Calculated properties

Q: What does PBEsol ΔSCF on r2SCAN+rVV10 geometries give for a surface Ge atom (bonded to H, Si and Ge, and to Mo of the adsorbate; 1.4 Å below the adsorbate-free surface's top heavy atom) beside reacted MoF6 (split into F5Mo (on Ge) and F (on Si)) on Si0.5Ge0.5(100) with Si–OH and Ge–H on every dimer, alternating sides along the dimer row (adsorption density 0.82 nm⁻²) (remark: its lab check passed, but had no case like this; one random arrangement of the alloy; a 3p hole stands in for the 3d one; other products may be lower; less sure, as electrons probably drifted into a level that the hole pulls down)?
A: The E_B(Ge 3d5/2) (adsorbate-free surface E_vac = 0, calibrated to one experimental line) is 33.36 eV and the Ge 3d5/2 binding energy shift relative to the substrate peak is -0.01 eV.

Task: estimate the HSE06 ΔSCF on r2SCAN+rVV10 geometries result for a surface Ge atom (bonded to O and 2 Ge, and to F of the adsorbate; 1.7 Å below the adsorbate-free surface's top heavy atom) beside reacted XeF2 (split into Xe (with no bond to the surface) and 2 × F (on Ge)) on Ge(100)-(2×1), with one OH and one H on each dimer, and every OH on the same side of the row (coverage 0.78 per nm²) (remark: its lab check passed, but had no case like this; a 3p hole stands in for the 3d one; other products may be lower).
Answer: E_B(Ge 3d5/2) (adsorbate-free surface E_vac = 0, calibrated to one experimental line) 35.31 eV and Ge 3d5/2 binding energy shift relative to the substrate peak 1.36 eV